{"formula": "(101̄0)-oriented MgRh₃In₂ surface", "sg": "P3̄m1", "case": "thickness t = 3.9 Å", "xc": "PBEsol+DMFT", "largest screened d-shell local moment in the paramagnetic phase [μ_B]": 0.250, "largest instantaneous d-electron local moment [μ_B]": 1.128, "quasiparticle mass enhancement factor m*/mb": 1.366}
{"formula": "SrFeRuO₆", "sg": "P312", "xc": "PBEsol+U+SOC", "highest spin moment of any atom [μ_B]": 3.301, "magnitude of the largest atomic orbital magnetic moment [μ_B]": 0.026}